Calculated properties

SnPbSi$_{2}$Te$_{6}$ (P312) by rVV10 (remark: doubtful: the cell and its end members may not have kept one structure) → energy of mixing from SnSiTe3 and PbSiTe3 in the P-31m structure -3.757 meV/atom